Computed values

a-In–Ga–Zn–O with cation ratio In:Ga:Zn = 3:1:2, metal with a share of the trapped electrons at interstitial H (charge -1; with two electrons trapped on metals) by r2SCAN ΔSCF (remark: not checked against measurements; a learned potential made the glass; most sites may ionize in a larger cell; some sites aren't minima in HSE06; most sites include a lasting rearrangement of the glass; most sites are probably less stable than at charge +1) => scatter (1σ) of the core-level In 3d binding-energy shift (over 34 sites where that is In) 0.30 eV